trigonal Sc5KS6 [P-3m1, #164] by r2SCAN → average surface energy γ_avg of the Wulff particle 0.57 J/m2, area fraction of the dominant facet family in the Wulff shape 84 %, flatness of the Wulff construction 1.2, elongation of the equilibrium crystal habit 1, sphericity (Wulff construction) 0.84, formation energy of a 5 nm nanoparticle -1.982 eV/atom